Y₂ZrPd₉ in P4/mmm, indium substituting for palladium (site 4 of 4), site fraction 1/18; v2-sregTM; density of states within about 0.4 eV of the Fermi level 0.201 states/eV per atom
Au2Ag3 in I4/mmm, Zn substituting for Ag (next to 4 Ag and 8 Au), 1 in 15; GGA-PBEsol; density of states within about 0.4 eV of the Fermi level 0.245 states/eV per atom
UNiB4 in I4/mmm, P substituting for B (3-fold site), 1 in 32; r²SCAN; density of states within about 0.4 eV of the Fermi level 0.600 states/eV per atom; spin polarisation near the Fermi level 36.91 %; net spin moment of the cell 16.16 μB; largest spin moment on one atom 1.883 μB
tetragonal Pt₃Al in P4/mbm, scandium substituting for platinum (site 3 of 3), site fraction 1/24; r²SCAN; density of states within about 0.4 eV of the Fermi level 0.417 states/eV per atom
Au₃Cu₂ in I4/mmm, lithium substituting for copper, site fraction 1/10; GGA-PBEsol; density of states within about 0.4 eV of the Fermi level 0.257 states/eV per atom
ScNbFeSi₂ in C2/m; HISS+SOC; density of states within about 0.4 eV of the Fermi level 0.441 states/eV per atom
SrMg6Zn4 in P-6m2, neutral Mg vacancy (11-fold site), 33-atom cell; r²SCAN; density of states within about 0.4 eV of the Fermi level 0.387 states/eV per atom
BaMg₂Au₄Zn in R-3m; r²SCAN; density of states within about 0.4 eV of the Fermi level 0.363 states/eV per atom
Au₃Ag₂In in Pmmn, neutral antisite gold on the silver sublattice, 24-atom supercell; rMS-RPBEl; density of states within about 0.4 eV of the Fermi level 0.268 states/eV per atom
Sr₂RhNi₃Sb₄ in C222; HSE; density of states within about 0.4 eV of the Fermi level 0.431 states/eV per atom
Hf₆ReW₂Pt₃ in Cmmm; HSE; density of states within about 0.4 eV of the Fermi level 0.471 states/eV per atom; energy of mixing from Hf2RePt and Hf2WPt in the P4/mmm structure 5.047 meV/atom
Sr3NiAl3Ge2 in P31m, neutral Al interstitial, 27-atom cell; HSE; density of states within about 0.4 eV of the Fermi level 0.195 states/eV per atom
La₂PdZnAs₂O₂ in P-4m2, selenium substituting for arsenic, site fraction 1/8; r²SCAN; density of states within about 0.4 eV of the Fermi level 0.308 states/eV per atom
FePt₄Pd₄ in I4/mmm; OFR2; density of states within about 0.4 eV of the Fermi level 1.080 states/eV per atom; spin polarisation near the Fermi level -9.97 %; largest spin moment on one atom 3.351 μB
Ca₂Ni₁₂P₇ in P-6; optB88-vdW; density of states within about 0.4 eV of the Fermi level 0.550 states/eV per atom
ThOs2 in Fd-3m, Cu substituting for Os, 1 in 16; HSE; density of states within about 0.4 eV of the Fermi level 0.674 states/eV per atom
Ba₂Ag₄InSn₃ in P-4m2, neutral antisite indium on the barium sublattice, 30-atom supercell; BEEF-vdW; density of states within about 0.4 eV of the Fermi level 0.511 states/eV per atom
In₅AlN₃P₃ in P3m1, neutral antisite indium on the phosphorus sublattice (site 3 of 3), 36-atom supercell; HSE; density of states within about 0.4 eV of the Fermi level 0.114 states/eV per atom
MnFe₂Pt in I4/mmm, aluminum substituting for iron, site fraction 1/18; GGA-PBEsol (remark: not the ground state); density of states within about 0.4 eV of the Fermi level 1.115 states/eV per atom; spin polarisation near the Fermi level -0.61 %; net spin moment of the cell 73.79 μB; largest spin moment on one atom 3.111 μB
Ba3Ru2BiO9 in P-3m1, neutral O vacancy (next to 2 Ru), 30-atom cell; HSEsol; density of states within about 0.4 eV of the Fermi level 0.355 states/eV per atom
ordered Ti₂Ge₀.₅Si₀.₅ in P4/mcc, neutral vacant titanium site, 24-atom supercell; LDA; density of states within about 0.4 eV of the Fermi level 0.936 states/eV per atom
Ti₃B₄ in Immm, iron substituting for titanium (12-fold site), with 16.7% iron; r2SCAN+rVV10; density of states within about 0.4 eV of the Fermi level 0.384 states/eV per atom; spin polarisation near the Fermi level 5.59 %; net spin moment of the cell 2.884 μB; largest spin moment on one atom 2.829 μB
SrCd₂Ge₂ in I4/mmm, gallium substituting for germanium, site fraction 1/10; LDA; density of states within about 0.4 eV of the Fermi level 0.321 states/eV per atom
EuZn₂Si₂ in Fmmm; HSE; density of states within about 0.4 eV of the Fermi level 0.190 states/eV per atom; spin polarisation near the Fermi level 21.83 %; largest spin moment on one atom 6.939 μB
CrIrCo₂ in Cmcm; r²SCAN (remark: doubtful); density of states within about 0.4 eV of the Fermi level 0.688 states/eV per atom; spin polarisation near the Fermi level -55.05 %; largest spin moment on one atom 2.823 μB
Nb₄ZnC₂P in P-6m2; HSE; density of states within about 0.4 eV of the Fermi level 0.248 states/eV per atom
La₆RhZn₂ in P-62m, neutral interstitial zinc, 27-atom supercell; HSE; density of states within about 0.4 eV of the Fermi level 0.915 states/eV per atom
TaVMn₂Ir₂Al₂ in P-4m2, neutral antisite iridium on the vanadium sublattice, 32-atom supercell; HSE; density of states within about 0.4 eV of the Fermi level 0.024 states/eV per atom
Ta₃In in Pm-3n; HSE; density of states within about 0.4 eV of the Fermi level 1.030 states/eV per atom
Ti4MoIr3 in I4/mmm, neutral Ir vacancy (site 1 of 2), 32-atom cell; GGA-PBEsol; density of states within about 0.4 eV of the Fermi level 0.581 states/eV per atom
Sc₂ZrNi₄Si₄ in Immm, lead substituting for silicon (6-fold site), site fraction 1/16; vdW-DF3-opt2; density of states within about 0.4 eV of the Fermi level 0.552 states/eV per atom
HfTa₂WSi₂ in Fmm2; r2SCAN+SOC; density of states within about 0.4 eV of the Fermi level 0.525 states/eV per atom